Computed values

When Zr$_2$CN [R$\bar{3}$m] is calculated with isotropic Eliashberg theory in PBEsol, the superconducting temperature by isotropic Eliashberg theory is 1.6 K.
We ran isotropic Eliashberg theory in PBEsol on LaRePO [P4/nmm] and found that its superconducting temperature by isotropic Eliashberg theory is 4.3 K.
When ScHfBeAl$_3$ [R$\bar{3}$m] is calculated with isotropic Eliashberg theory in PBEsol, the superconducting temperature by isotropic Eliashberg theory is 0.2 K.
We ran isotropic Eliashberg theory in PBEsol on cubic ReO3 [Pm-3m] and found that its superconducting temperature by isotropic Eliashberg theory is 0.0 K.